Crystal  System  Method  Remark  Result
amorphous 5:1:6 indium-gallium-zinc oxide  Ga atom (with a share of the trapped electrons; neighbours O at 1.81 and 1.87 Å; nearest metal In at 2.80 Å; 2.3 Å from the defect) at an O vacancy holding one H (charge -1; as H on metal; the missing O was bonded to 1 In, 1 Ga and 2 Zn; nearest metals Zn at 2.0 Å, In at 2.1 Å, Zn at 2.3 Å, Ga at 2.4 Å and Zn at 2.9 Å)  r²SCAN  a learned potential made the glass; it may ionize in a larger cell; metals trap two of the electrons, and in HSE06 such forms are almost never as stable as charge +1  change in atomic-sphere s occupancy Δns (same atom, with the defect minus without) 0.23
Si-Ge bond breaking by H2O in the water-solvated SiH(SiH3)2-GeH3 cluster model of SiGe  in neat water with 3 additional explicit waters, direct route without adduct formation  ωB97M-V/SMD//B3LYP-D4  this method missed its lab check; the change with temperature is unreliable; ωB97M-V's barriers for Ge and SiGe are far above those from measured etch rates  activation free energy at 80 °C (largest rise from the reactants or any earlier minimum) 141.6 kJ/mol; log10 of the per-bond transition state theory rate in s⁻¹ at 80 °C in pure H2O -8.1; activation free energy at 160 °C (largest rise from the reactants or any earlier minimum) 153.6 kJ/mol; log10 of the per-bond transition state theory rate in s⁻¹ at 160 °C in pure H2O -5.6
cleavage of the Si–O bond in SiF3-OSi(CH3)3 (a model cluster for a silylated oxide or low-k dielectric) by aqueous OH⁻  3 extra explicit H2O, [etchant] = 1 M, associative pathway  LC-ωPBE-D3(BJ)/SMD//B3LYP-D4  this method missed its lab check  ΔG of the product complex vs. separated reactants (25 °C) -50.8 kJ/mol
amorphous In-Ga oxide (In:Ga = 3:1)  O atom (bonded to 3 In and 1 Ga at 1.86 to 2.38 Å), defect-free, quenched sample 3  r²SCAN  such values missed their lab check; a learned potential made the glass  C_Q (e²qQ/h) of ¹⁷O 2.02 MHz; asymmetry ηQ of the quadrupole coupling tensor 0.55